1. C15H21NO3 (space group P21): r2SCAN+rVV10 electron density of states mass 3.6 m_e, effective density of conduction states at 300 K 1.7e+20 per cm³, distance to the next conduction band 0.16 eV, hole density of states mass 23 m_e, effective density of valence states at 300 K 2.7e+21 per cm³, distance to the next valence band 0.00 eV
2. MnTiF6·6H2O (space group R-3): r2SCAN+U+rVV10 electron density of states mass 36 m_e, effective density of conduction states at 300 K 5.3e+21 per cm³, distance to the next conduction band of its spin 0.00 eV, distance to the conduction bottom of the other spin 0.01 eV, hole density of states mass 23 m_e, effective density of valence states at 300 K 2.7e+21 per cm³
3. CuMn2(PO4)3 (space group P-1): r2SCAN+U electron density of states mass 6.4 m_e, effective density of conduction states at 300 K 4.1e+20 per cm³, distance to the next conduction band of its spin 1.75 eV, distance to the conduction bottom of the other spin 0.60 eV, hole mass 30 m_e, hole density of states mass 10 m_e
4. CsLiCdO2 (cesium lithium cadmium oxide) (space group C2/m): r²SCAN electron density of states mass 0.37 m_e, effective density of conduction states at 300 K 5.7e+18 per cm³, distance to the next conduction band 1.42 eV, hole mass 2.8 m_e, hole density of states mass 4.8 m_e, effective density of valence states at 300 K 2.6e+20 per cm³
5. Li4SrP2 (lithium strontium phosphide) (space group R-3m): r²SCAN electron density of states mass 1.3 m_e, effective density of conduction states at 300 K 3.6e+19 per cm³, distance to the next conduction band 1.20 eV, hole mass 0.64 m_e, hole density of states mass 1.3 m_e, effective density of valence states at 300 K 3.9e+19 per cm³
6. Ag7S2ClF2 (space group Imm2): r²SCAN electron density of states mass 0.37 m_e, effective density of conduction states at 300 K 5.6e+18 per cm³, distance to the next conduction band 1.16 eV, hole mass 1.7 m_e, hole density of states mass 2.5 m_e, effective density of valence states at 300 K 9.7e+19 per cm³
7. Rb5Ti2F12 (rubidium titanium fluoride) (space group P1): r2SCAN+U electron density of states mass 30 m_e, effective density of conduction states at 300 K 4.1e+21 per cm³, distance to the next conduction band of its spin 0.04 eV, distance to the conduction bottom of the other spin 0.00 eV, hole density of states mass 14 m_e, effective density of valence states at 300 K 1.3e+21 per cm³
8. Cu6TaNbSe8 (copper tantalum niobium selenide) (space group F-43m): r²SCAN electron density of states mass 2.7 m_e, effective density of conduction states at 300 K 1.1e+20 per cm³, distance to the next conduction band 0.29 eV, hole mass 0.82 m_e, hole density of states mass 1.9 m_e, effective density of valence states at 300 K 6.4e+19 per cm³
9. K2CO3 (space group P63/mmc): r²SCAN electron density of states mass 0.61 m_e, effective density of conduction states at 300 K 1.2e+19 per cm³, distance to the next conduction band 1.68 eV, hole mass 3.7 m_e, hole density of states mass 5.1 m_e, effective density of valence states at 300 K 2.9e+20 per cm³
10. AlFeTeO6 (space group P-31c): r2SCAN+U electron density of states mass 13 m_e, effective density of conduction states at 300 K 1.1e+21 per cm³, distance to the next conduction band of its spin 0.00 eV, hole mass 3.2 m_e, hole density of states mass 8.3 m_e, effective density of valence states at 300 K 6e+20 per cm³
11. K3Ba2US6 (potassium barium uranium sulfide) (space group C2/m): r2SCAN+rVV10 electron density of states mass 11 m_e, effective density of conduction states at 300 K 9.3e+20 per cm³, distance to the next conduction band of its spin 0.03 eV, hole density of states mass 21 m_e, effective density of valence states at 300 K 2.4e+21 per cm³, distance to the next valence band of its spin 0.51 eV
12. Au2SiTe3 (space group Cc): r2SCAN+rVV10 electron density of states mass 1.7 m_e, effective density of conduction states at 300 K 5.5e+19 per cm³, distance to the next conduction band 0.01 eV, hole mass 0.95 m_e, hole density of states mass 3.5 m_e, effective density of valence states at 300 K 1.6e+20 per cm³
13. PtZn3Nd4Ba4O15 (space group P63mc): r²SCAN electron density of states mass 5.6 m_e, effective density of conduction states at 300 K 3.3e+20 per cm³, distance to the next conduction band 0.01 eV, hole mass 14 m_e, hole density of states mass 18 m_e, effective density of valence states at 300 K 1.9e+21 per cm³
14. YScO3 (yttrium scandate) (space group Imma): r²SCAN electron density of states mass 0.78 m_e, effective density of conduction states at 300 K 1.7e+19 per cm³, distance to the next conduction band 0.20 eV, hole mass 1.3 m_e, hole density of states mass 1.4 m_e, effective density of valence states at 300 K 4.1e+19 per cm³
15. KAuBr2Cl2 (space group C2/c): r2SCAN+rVV10 electron density of states mass 5.7 m_e, effective density of conduction states at 300 K 3.4e+20 per cm³, distance to the next conduction band 0.00 eV, hole mass 1.4 m_e, hole density of states mass 6.2 m_e, effective density of valence states at 300 K 3.9e+20 per cm³
16. RbCeVO5 (rubidium cerium vanadium oxide) (space group C2/c): r²SCAN electron density of states mass 38 m_e, effective density of conduction states at 300 K 6e+21 per cm³, distance to the next conduction band 0.00 eV, hole mass 2.0 m_e, hole density of states mass 5.6 m_e, effective density of valence states at 300 K 3.3e+20 per cm³
17. AgScS2 (space group R-3m): r²SCAN electron density of states mass 4.1 m_e, effective density of conduction states at 300 K 2.1e+20 per cm³, distance to the next conduction band 1.24 eV, hole mass 0.56 m_e, hole density of states mass 1.6 m_e, effective density of valence states at 300 K 5.1e+19 per cm³
18. TlBiSe2 (thallium bismuth selenide) (space group R-3m): r2SCAN+rVV10 electron density of states mass 0.13 m_e, effective density of conduction states at 300 K 1.2e+18 per cm³, distance to the next conduction band 1.28 eV, hole mass 0.18 m_e, hole density of states mass 0.16 m_e, effective density of valence states at 300 K 1.6e+18 per cm³
19. Sr2P2O7 (strontium diphosphate) (space group Pnma): r²SCAN electron density of states mass 0.52 m_e, effective density of conduction states at 300 K 9.5e+18 per cm³, distance to the next conduction band 0.69 eV, hole mass 3.1 m_e, hole density of states mass 5.1 m_e, effective density of valence states at 300 K 2.9e+20 per cm³
20. CrO3 (chromium(VI) oxide) (space group Pnma): r2SCAN+rVV10 electron density of states mass 1.6 m_e, effective density of conduction states at 300 K 5e+19 per cm³, distance to the next conduction band 0.07 eV, hole mass 3.2 m_e, hole density of states mass 10 m_e, effective density of valence states at 300 K 8.2e+20 per cm³
21. Fr2SeCl6 (space group Fm-3m): r2SCAN+rVV10 electron density of states mass 1.7 m_e, effective density of conduction states at 300 K 5.6e+19 per cm³, distance to the next conduction band 0.72 eV, hole mass 3.0 m_e, hole density of states mass 9.5 m_e, effective density of valence states at 300 K 7.4e+20 per cm³
22. C12H28N2O4Pd (space group P-1): r2SCAN+rVV10 electron density of states mass 15 m_e, effective density of conduction states at 300 K 1.5e+21 per cm³, distance to the next conduction band 1.50 eV, hole mass 38 m_e, hole density of states mass 18 m_e, effective density of valence states at 300 K 1.9e+21 per cm³
23. Li2Mn3PuS6 (space group C2/m): r²SCAN electron density of states mass 5.4 m_e, effective density of conduction states at 300 K 3.1e+20 per cm³, distance to the next conduction band of its spin 0.19 eV, hole mass 1.7 m_e, hole density of states mass 5.5 m_e, effective density of valence states at 300 K 3.2e+20 per cm³
24. SrCuAlTe3 (strontium copper aluminum telluride) (space group P21/m): r2SCAN+rVV10 electron density of states mass 0.58 m_e, effective density of conduction states at 300 K 1.1e+19 per cm³, distance to the next conduction band 0.40 eV, hole mass 0.52 m_e, hole density of states mass 1.3 m_e, effective density of valence states at 300 K 3.8e+19 per cm³
25. SrBa2TeO6 (space group C2/m): r²SCAN electron density of states mass 0.48 m_e, effective density of conduction states at 300 K 8.4e+18 per cm³, distance to the next conduction band 1.06 eV, hole mass 4.2 m_e, hole density of states mass 9.2 m_e, effective density of valence states at 300 K 7e+20 per cm³
26. CoF3 (cobalt(III) fluoride) (space group P4/mbm): r2SCAN+U electron density of states mass 34 m_e, effective density of conduction states at 300 K 5e+21 per cm³, distance to the next conduction band of its spin 0.00 eV, hole mass 8.2 m_e, hole density of states mass 32 m_e, effective density of valence states at 300 K 4.6e+21 per cm³
27. Ba2ErBiO6 (barium erbium bismuth oxide) (space group C2/m): r²SCAN electron density of states mass 0.55 m_e, effective density of conduction states at 300 K 1e+19 per cm³, distance to the next conduction band 2.81 eV, hole mass 2.5 m_e, hole density of states mass 10 m_e, effective density of valence states at 300 K 8e+20 per cm³
28. K4IO5 (space group I4): r²SCAN electron density of states mass 4.0 m_e, effective density of conduction states at 300 K 2e+20 per cm³, distance to the next conduction band of its spin 3.13 eV, hole mass 29 m_e, hole density of states mass 21 m_e, effective density of valence states at 300 K 2.3e+21 per cm³
29. zinc-blende cuprous iodide: r2SCAN+rVV10 electron density of states mass 0.18 m_e, effective density of conduction states at 300 K 2e+18 per cm³, distance to the next conduction band 3.34 eV, hole mass 0.79 m_e, hole density of states mass 2.2 m_e, effective density of valence states at 300 K 8e+19 per cm³; vs experiment: hole mass 1.4 m_e (γ)
30. Cs4YNp3S8 (cesium yttrium neptunium sulfide) (space group R-3m): r2SCAN+rVV10 electron density of states mass 0.54 m_e, effective density of conduction states at 300 K 1e+19 per cm³, distance to the next conduction band of its spin 0.00 eV, distance to the conduction bottom of the other spin 0.30 eV, hole mass 1.4 m_e, hole density of states mass 1.9 m_e
31. FeLaGe2O7 (space group P21/c): r2SCAN+U electron density of states mass 26 m_e, effective density of conduction states at 300 K 3.3e+21 per cm³, distance to the next conduction band of its spin 0.00 eV, hole mass 17 m_e, hole density of states mass 15 m_e, effective density of valence states at 300 K 1.5e+21 per cm³
32. Ba3(CO3)Cl4 (space group Pnma): r²SCAN electron density of states mass 1.9 m_e, effective density of conduction states at 300 K 6.4e+19 per cm³, distance to the next conduction band 0.19 eV, hole mass 4.9 m_e, hole density of states mass 11 m_e, effective density of valence states at 300 K 8.6e+20 per cm³